Calculated properties

1. Pt (platinum) in Fm-3m, chromium replacing platinum at the intrinsic stacking fault on the (111) plane: DFT-r2SCAN μ(Cr) at the nearest site to the fault plane 3.03 μ_B, magnetic moment of Cr far from the fault 2.95 μ_B
2. Rh in Fm-3m, Cr on Rh's site at the intrinsic stacking fault on (111): DFT-r2SCAN μ(Cr) at the nearest site to the fault plane 2.52 μ_B, magnetic moment of Cr far from the fault 2.49 μ_B
3. Al3Sc (scandium trialuminide) in Pm-3m, Cr_Sc at the (111) APB, with a shift of 1/2[1-10]: DFT-r2SCAN μ(Cr) at the nearest site to the fault plane 3.06 μ_B, magnetic moment of Cr far from the fault 3.13 μ_B
4. Cu (copper) in Fm-3m, Cr replacing Cu at the peak of the γ-surface path for a 1/6[11-2] displacement on (111): DFT-r2SCAN μ(Cr) at the nearest site to the fault plane 3.44 μ_B, magnetic moment of Cr far from the fault 3.39 μ_B
5. Ru (elemental ruthenium) in P6_3/mmc, Cr solute atom at an Ru lattice site, coherent TB on (10-11),: DFT-r2SCAN magnetic moment of Cr (on the tighter site in the fault plane) 1.47 μB, magnetic moment of Cr far from the fault 1.89 μ_B